Calculated properties

Calculations on Ta2Ti2CN [Imm2] with GGA-PBEsol yield a vL (polycrystal) of 5.706 km s⁻¹, a polycrystalline transverse sound velocity of 2.886 km s⁻¹ and an elastic Debye temperature θD of 408.1 K.
Calculations on Ge4TaV4Zr3 [I4mm] with r²SCAN yield an average DOS within approximately ±0.4 eV of the Fermi level of 0.446 states/eV per atom.